Calculated properties

We ran r2SCAN on an O atom (bonded to 1 In, 1 Ga and 2 Zn; 3.23 Å from the defect) at an O vacancy (charge +2; the missing O was bonded to 1 In, 1 Ga and 2 Zn; nearest metals Zn at 2.0 Å, Ga at 2.1 Å, Zn at 2.1 Å, In at 2.9 Å and Zn at 3.1 Å) in amorphous InGaZnO4 of low density (4.75 g/cm³) (remark: not checked against measurements; a learned potential made the glass; without the cell's charged background, about 0.2 eV higher per unit of positive charge; with the core hole its sign may differ) and found that its initial-state O 1s binding-energy shift (relative to its element's mean in the defect-free film) is 0.46 eV and its initial-state O 1s binding-energy shift (relative to the same atom without the defect) is 0.13 eV.

When the Ne + Sb system (two neutral atoms in free space) (ΔE = E_pair − ΣE_atom, lowest electronic state identified) is calculated with scalar-relativistic r²SCAN (remark: not checked against measurements), the interaction energy (1.8 Å apart) is 3.980 eV, the interaction energy (2 Å apart) is 2.449 eV, the interaction energy (2.2 Å apart) is 1.362 eV, the interaction energy (2.4 Å apart) is 0.745 eV, the interaction energy (2.6 Å apart) is 0.398 eV and the interaction energy (2.8 Å apart) is 0.207 eV.